According to optB88-vdW//rev-vdW-DF2, the reaction MoCl5* → MoCl4* + Cl* on Mo(110) precovered with 5.3 NH per nm² (1.12 nm² cell) (remark: the same calculation in rev-vdW-DF2 missed its lab check on clean surfaces' barriers; the layer rearranges into a higher form than its reference, and a lower one may exist; an adsorbed state may be short-lived; it may split as it lands; further bonds break past the saddle) has an Ea from the adsorbed reactant of 0.11 eV. At the r2SCAN+rVV10//rev-vdW-DF2 level, the loss of one H atom from adsorbed CH3C(CH2)C(CH2)(CH3)O to the Ru(0001) surface, leaving CH3C(CH)C(CH2)(CH3)O* and H* (remark: the same calculation in rev-vdW-DF2 missed its lab check) shows an Ea from the adsorbed reactant of 0.42 eV. At the r2SCAN+rVV10//rev-vdW-DF2 level, decomposition of adsorbed CCHCHCHCHCO to adsorbed CHCHCHCHC and adsorbed CO on the Rh(111) surface (remark: the same calculation in rev-vdW-DF2 missed its lab check; the slab's lower magnetic state isn't used) shows an Ea from the adsorbed reactant of 0.85 eV. According to optB88-vdW//rev-vdW-DF2, the loss of one H atom from adsorbed C2H5 to the Pt(111) surface, leaving CH3CH* and H* (remark: the same calculation in rev-vdW-DF2 missed its lab check) has an Ea from the adsorbed reactant of 0.83 eV. According to RPBE//rev-vdW-DF2, the elementary step Ta(CH3)2(ad) → Ta(CH3)(ad) + CH3(ad) on ε-TaN(10-11) terminated by N atoms has an Ea from the adsorbed reactant of 0.77 eV. At the rev-vdW-DF2 level, Ir–I bond cleavage in adsorbed IrI on Ir(111), leaving Ir* and I* (remark: this method missed its lab check) shows an Ea from the adsorbed reactant of 0.41 eV. According to r2SCAN+rVV10//rev-vdW-DF2, the reaction TiF* → Ti* + F* on Si/Ti-terminated C54-TiSi2(131) (axes a < b < c) (remark: the same calculation in rev-vdW-DF2 missed its lab check) has an Ea from the adsorbed reactant of 1.37 eV. According to RPBE//rev-vdW-DF2, the reaction H2* → 2 H* on Si-terminated tetragonal MoSi2(112) precovered with 16.9 Si per nm² (1.24 nm² cell) (remark: the surface itself rearranges; the layer rearranges into a lower form than its reference; the layer has a lower arrangement that the search missed; counts from the reactant's rearranged layer) has an Ea from the adsorbed reactant of 0.77 eV and a reverse barrier height, Eb,rev, from products at infinite separation on the surface of 2.00 eV. According to RPBE//rev-vdW-DF2, the reaction Ni(tmeda)* → Ni(CH3N(CH2)CH2CH2N(CH3)CH3)* + H* on Al/Ni-terminated NiAl(110) (tmeda: tetramethylethylenediamine) (remark: the barrier may be too low, as DFT didn't follow the whole path) has an Ea from the adsorbed reactant of 1.02 eV. At the rev-vdW-DF2 level, cleavage of oxygen from surface-bound HCHO, with CH2 and O both staying adsorbed, on RuAl(100) terminated by aluminum (remark: this method missed its lab check) shows an Ea from the adsorbed reactant of 0.86 eV and an ETS relative to the gas-phase reactant of -1.04 eV. At the r2SCAN+rVV10//rev-vdW-DF2 level, the reaction Ni(CH3NC(CH3)NCH2)* → Ni* + CH3NC(CH3)NCH2* on Ni-terminated δ-Ni2Si(100) (axes b < a < c) (remark: the same calculation in rev-vdW-DF2 missed its lab check) shows an Ea from the adsorbed reactant of 0.42 eV.